Calculated properties

At the LAK on r²SCAN geometries level, the R3m phase of InGaZnO4 with niobium impurities occupying 6.25% of the indium lattice sites (7.7×10²⁰ per cm³) (Ga and Zn separated into different layers, periodic neutral dopants, undoped r2SCAN lattice parameters, site sym. 3m, w/o SOC) (remark: not checked against measurements; another form is close in energy, and other methods may prefer it) shows a mean position of the second-lowest minority-spin-channel Nb-d state in the conduction band with respect to the valence-band top of 4.66 eV, an energy of the bottom of the second-lowest minority-spin niobium d level in the conduction band above the valence-band maximum of 4.49 eV, a top of the second-lowest minority-spin d level of Nb in the conduction band relative to EV of 4.91 eV, an occupation of the second-lowest Nb-d state within the conduction band (minority-spin channel) of 0.0 % and a Nb weight of the second-lowest minority-spin Nb d state in the conduction band of 55 %.